r2SCAN predicts that YCuSnSe2S (Cmcm) has a V/N of 23 Å³/atom. r2SCAN shifted to the HSE06 gap gives Sr2CePtO6 (P21/c) a refractive index (589 nm, 3° from c) of 2.30, a n (E ∥ b, λ = 589 nm) of 2.30 and a refractive index n for 589 nm light polarised nearly normal to the b–c plane of 2.31. r2SCAN+rVV10 gives LiTlSe2 (I-42d) a V/N of 27 Å³/atom. r2SCAN predicts that TaFe4Zn (F-43m) has a magnitude of the Ta spin magnetic moment with spin-orbit coupling of 0.79 μB, a magnitude of the Fe spin magnetic moment with spin-orbit coupling of 2.21 μB and a spin contribution to the total magnetic moment with SOC of 7.21 μB per formula unit.